DFT results

C_i near the SiO₂/4H-SiC(1-100) interface, in SiO₂ (amorphous), d = 5.1 Å from interface 2, bonded neighbours 1 O + 1 Si and 1 O + 2 Si in charge states +2 and -2, respectively | HISS (remark: one site in one model; a metastable level in HSE06; includes a wider rearrangement of the stack; the defect moves or rebonds away from this site; not converged with the cell's size; the same calculation in HSE06 missed its lab check) | +2/+1 trap level above the valence band edge of 4H-SiC: 1.21 eV